We ran DFT (PBEsol) on Co replacing Pd (Co_Pd) (next to 8 Pd and 4 Sc) in Pd₆HfSc (P4/mmm) (1 in 24) (remark: doubtful) and found that its substitutional energy is 1.65 eV.
We ran DFT (r2SCAN) on the Ti₂NbHfC₄(010) surface (Cm) (7.8 Å film) and found that its theoretical energy band gap is 0.00 eV.